DFT results

When a freestanding sheet of ordered Sn0.75Ge0.25S2 (uniaxial ε = +1% along the shortest lattice translation) is calculated with GGA-PBEsol, the CBM effective mass is 0.39 m_e.